First-principles data

## monoclinic hafnium oxide, C-Lu pair (C_{O}–Lu_{Hf})
PBE0 results
binding energy (positive if they attract) (C_O(+4) + Lu_Hf(-1) → C_O–Lu_Hf(+3)): 1.09 eV
binding energy (positive if they attract) (C_O(+3) + Lu_Hf(-1) → C_O–Lu_Hf(+2)): 1.08 eV
binding energy (positive if they attract) (C_O(+1) + Lu_Hf(-1) → C_O–Lu_Hf(0)): 0.53 eV
binding energy (positive if they attract) (C_O(-2) + Lu_Hf(-1) → C_O–Lu_Hf(-3)): -0.88 eV